trigonal Ni12Al11Si (space group #143) by r²SCAN -> calculated band gap 0.00 eV
Na4MgWO6 (space group C2/c) by HSE -> calculated band gap 5.08 eV
cubic AgPF6 (space group #225) by r²SCAN -> calculated band gap 3.90 eV
tetragonal Li3CaCuTe3 (space group #119) by HSE -> calculated band gap 2.47 eV